| Compound | Symmetry | Case | Method | Remark | Result |
|---|---|---|---|---|---|
| amorphous Ga-Zn oxide (Ga:Zn = 1:1) | - | O atom (bonded to 2 Ga and 1 Zn; 3.58 Å from the defect) at an O vacancy with one H 2.4 Å away (charge -1; as H on metal; the missing O was bonded to 1 Ga and 2 Zn; the metals nearest to the vacant site are Ga at 1.4 Å, Zn at 1.6 Å, Zn at 1.7 Å, Ga at 3.3 Å and Ga at 3.4 Å) | LAK on r2SCAN geometries | such values missed their lab check; a learned potential made the glass; metals trap two of the electrons | quadrupole coupling C_Q of ¹⁷O 3.96 MHz |
| zinc blende GaN with Sr on 4.17% of the cation sites and Ge on 4.17% of the cation sites | - | stress-free, one quasi-random Ga44Sr2Ge2N48 cell | LDA | not checked against measurements | energy relative to the wurtzite phase 28.8 meV per formula unit |
| 4H-SiC slab with a bare (11-20) face | - | surface C atom (bonded to 3 Si, and to C of the adsorbate; 0.1 Å above the adsorbate-free surface's top heavy atom) beside intact adsorbed pyridine, adsorbed at an areal density of 0.93/nm² | r2SCAN ΔSCF on r2SCAN+rVV10 geometries | - | core-level C 1s binding energy (from the vacuum level of the adsorbate-free surface, calibrated to one measured line) 289.11 eV; core-level C 1s binding-energy shift (relative to the substrate's own line) 1.30 eV; initial-state part of the C 1s shift (relative to the substrate's own line) 1.35 eV; final-state (screening) part of the C 1s shift (relative to the substrate's own line) -0.05 eV |
| AlN | - | Zn_{Al}-Zn_{Al}, charge 0, spin 1, about Cs symmetry, nucleus: N with 3 Al at 1.85 to 1.89 Å and 1 Zn at 1.97 Å, 3.24 Å from the atom with the most spin, mean of 2 alike | DD-PBE0 on HSE06 geometries | sensitive to the k-mesh | isotropic ¹⁴N hyperfine coupling a 1.51 MHz; axial ¹⁴N hyperfine coupling b (A∥ = a + 2b) 1.67 MHz; quadrupole coupling eQVzz/h of ¹⁴N 0.96 MHz; net spin on the atom (in its Voronoi cell) 0.061 electrons |
| V_O–2F complex near the o-Hf0.5Zr0.5O2(100)/a-Al2O3 interface | - | at a depth of 0.0 Å in amorphous Al2O3 from interface 1 | HSE06 | one site in one model | net spin moment (charge state -2) 0.00 μB |
| gaseous Hf(SiH3)(NMe2)3 | - | name: tris(dimethylamido)(silyl)hafnium | B2GP-PLYP-D3(BJ)//ωB97X-D3(BJ) | not checked against measurements; the ion is at best metastable | anion vertical detachment energy 0.29 eV |
| AlRh | Pm-3m | nickel diffusion via vacancies, replacing aluminum, with an aluminum-site vacancy as its partner | optB86b-vdW on r2SCAN geometries | not checked against measurements; activation energies built on it missed their lab check | migration barrier (in all three dimensions) 2.72 eV; top of the highest hop in which the guest moves (above the lowest guest-vacancy pair) 2.72 eV |
| In-Ga-Zn oxide (amorphous, 1:1:2 metal atomic ratio) | - | Zn atom (neighbours O at 1.97, 2.03, 2.03, 2.12 and 2.31 Å; nearest metal Zn at 2.99 Å; 2.79 Å from the defect) at an O vacancy (charge +2; the missing O was bonded to 4 In; nearest metals In at 2.3 Å, In at 2.4 Å, In at 2.4 Å, Zn at 2.8 Å and In at 3.3 Å) | r2SCAN ΔSCF | not checked against measurements; a learned potential made the glass; includes a lasting rearrangement of the glass; without the cell's charged background, about 0.2 eV higher per unit of positive charge | core-level Zn 2p binding-energy shift (relative to its element's mean in the defect-free film) 0.30 eV |